First-principles data

amorphous form of Ga2O3, O vacancy (charge +1; the missing O was bonded to 3 Ga; nearest metals Ga at 1.7 Å, Ga at 2.0 Å, Ga at 2.3 Å, Ga at 3.1 Å and Ga at 3.6 Å); HSE06 hybrid DFT (remark: not checked against measurements; a learned potential made the glass); energy relative to the average of the two neighboring charge states (positive if this form is never stable): 0.98 eV
(111) face of TiN with a complete NH adlayer in the bulk-continuation nitrogen sites, reaction N-H* + SiMe3(NMe2) → N-SiMe3* + HNMe2 (SiMe3(NMe2) = (dimethylamino)trimethylsilane), cell footprint 0.93 nm², gas pressure set to 10 Pa; transition-state theory on optB88-vdW//r²SCAN+rVV10 (remark: r2SCAN+rVV10 missed its lab check on sticking probabilities); Arrhenius activation energy for reaction from the adsorbed state (250 °C): 2.61 eV; log k (base 10, k in s⁻¹) for the surface reaction from the adsorbed state at 250 °C: -15.9; decadic logarithm of the reverse reaction rate constant, k in s⁻¹, at 250 °C: -15.8; log10 of the reaction probability per impingement at T = 250 °C: -27.0
the reaction CHNH2* → CHNH* + H* on Al/Sc-terminated Al3Sc(111); harmonic transition-state theory on r²SCAN+rVV10//rev-vdW-DF2 (remark: the same calculation in rev-vdW-DF2 missed its lab check on barriers); log10 of the forward rate constant in s⁻¹ at 200 °C: 1.7; log10 of the forward rate constant in s⁻¹ at 300 °C: 3.7; log10 of the forward rate constant in s⁻¹ at 400 °C: 5.2; log10 kb (s⁻¹ per site, unit coverages) at 300 °C: 0.6
amorphous mixed oxide of indium, gallium and zinc in the atomic proportions 2:1:1, O atom (neighbours Zn at 1.89 Å (which has 4 O), Zn at 1.96 Å (4 O), In at 2.09 Å (5 O), Zn at 2.19 Å (5 O); 2.5 Å from the defect) at an O vacancy (charge +2; the missing O was bonded to 3 In and 1 Zn; nearest metals In at 2.1 Å, In at 2.4 Å, Zn at 2.5 Å, In at 2.8 Å and Zn at 3.1 Å); r2SCAN meta-GGA (remark: not checked against measurements; a learned potential made the glass; includes a lasting rearrangement of the glass; without the cell's charged background, about 0.2 eV higher per unit of positive charge; with the core hole its sign may differ); O 1s binding energy shift without final-state effects, relative to the O average in the defect-free film: -0.40 eV; initial-state ΔBE(O 1s) vs. the same atom without the defect: -0.45 eV
bixbyite In2O3 (space group Ia-3), F_O-V_In pair, charge -1, spin 1/2, on the In site with 6 O at a mean 2.19 Å, about C1 symmetry, nucleus: In with 6 O at 2.13 to 2.26 Å, 4.76 Å from the atom with the most spin; DD-PBE0 on HSE06 geometries (remark: this charge is never the stable one; the isotropic part lacks core polarization); A_iso(¹¹⁵In): -25.3 MHz; ¹¹⁵In dipolar hyperfine coupling T (A∥ = A_iso + 2T): 1.57 MHz
GaSb (space group F-43m), coherent twin boundary on (111), rotational twin, εzz = +3% (z normal to the twin plane), with the work term at that fixed stress included; PBEsol on r²SCAN geometries (remark: not checked against measurements); fault energy per unit area: 18.1 mJ/m²
zinc-blende AlAs, Li_i center; HSE06 hybrid DFT (remark: a lower state may be missing; this method missed its lab check); max. stable charge state q: 1 e; lower end of the stable charge-state range: 0.00 e
amorphous mixed oxide of indium, gallium and zinc in the atomic proportions 1:3:2, O atom (bonded to 1 In and 2 Ga; 3.17 Å from the defect) at interstitial H (charge -1; as H on metal; nearest metals Zn at 1.7 Å, In at 1.8 Å, Ga at 2.8 Å, In at 3.2 Å and Zn at 3.2 Å); LAK on r²SCAN geometries (remark: such values missed their lab check; a learned potential made the glass; the structure isn't a minimum in HSE06; usually not the lowest form at this charge); ¹⁷O quadrupole coupling C_Q (eQV_zz/h): 5.03 MHz
ceria (CeO2) (space group Fm-3m), Sc on Ce's site; r²SCAN with HSE06 band edges (remark: less sure for a partly filled d or f shell; r2SCAN misplaces the host's 4f levels; the host's gap may be too narrow; this method missed its lab check); transition level ε(2+/+) measured from the VBM: 0.92 eV; transition level ε(2+/+) measured down from the CBM: 2.71 eV; transition level ε(+/−) measured from the VBM: 1.22 eV; transition level ε(+/−) measured down from the CBM: 2.41 eV
wurtzite BeO (space group P6_3mc), Si_Be center, neutral charge state; HSE06 hybrid DFT; on-site force constant of Si along the softest direction: 25.3 eV/Å²; intermediate principal value of the onsite force-constant tensor Φii of the silicon atom: 30.5 eV/Å²; on-site force constant of Si along the stiffest direction: 35.0 eV/Å²
amorphous SiO2 with 4.1 OH per nm², band of the bend of OH bonded to Si (mixed with the Si-O stretch of OH bonded to Si; motion of the slab's own bonds; the lower in wavenumber of 2 such; one mode per cell) at the reacting site before the step O-H* + SiMe3Cl → O-SiMe2Cl* + CH4, 1.5 nm² cell; DFT (PBEsol) (remark: not checked against measurements; one small patch, and a learned potential made the glass; less sure, as it couples to atoms that were held; rough, from few k-points); IIR per cell (in-plane, x + y): 380 km/mol
Al2NiSc (space group Cmcm), r2SCAN-relaxed structure, a < c < b; DFT (PBEsol); ballistic conductance per unit area across the (111) plane: 0.522 ×10¹⁵ S/m²
interstitial F in amorphous In-Ga-Zn-O with an In:Ga:Zn atomic ratio of 3:1:2, charge -1, as a fluoride ion, with F bonded to Ga at 2.06 Å, In at 2.07 Å, Zn at 2.35 Å; r2SCAN meta-GGA (remark: a learned potential made the glass); highest harmonic frequency from a partial Hessian of the defect atoms only: 494 cm⁻¹; atoms-in-molecules (AIM) charge on that fluorine atom: -0.81 e
BN (space group F-43m), interstitial N, in its lowest form at each charge; HSE06 hybrid DFT (remark: not checked against measurements); Fermi level above EV at which the stable charge state changes between 0 and -1, for a hydrostatic volume change of -1.5%: 3.402 eV; Fermi level above EV at which the stable charge state changes between 0 and -1, for a hydrostatic volume change of +1.5%: 3.333 eV; (0/-1) transition level above the valence band maximum under -2% biaxial (001) in-plane strain, for the lowest-energy orientation: 3.248 eV; (0/-1) transition level above the valence band maximum under +2% biaxial (001) in-plane strain, for the lowest-energy orientation: 3.235 eV; defect level E(0/-1) − Ev in the most stable orientation, uniaxially stressed along [110] to -1% strain: 3.313 eV; defect level E(0/-1) − Ev in the most stable orientation, uniaxially stressed along [110] to +1% strain: 3.333 eV
gaseous Ti(NMe2)(OMe)3; PBE0-D3(BJ); permanent dipole moment: 0.68 D; highest occupied molecular orbital (HOMO) energy: -6.20 eV; theoretical HOMO–LUMO gap: 5.64 eV; vibrational zero-point energy: 541.6 kJ/mol; molar entropy under standard conditions of pressure, 298 K: 552 J/(mol K); harmonic wavenumber of the strongest infrared band: 1194 cm⁻¹
dissociative electron capture by gaseous SiHF2I to give SiHF2 + I⁻; CCSD(T)//ωB97X-D3(BJ) (remark: not checked against measurements); thermochemical threshold at 0 K: 0.38 eV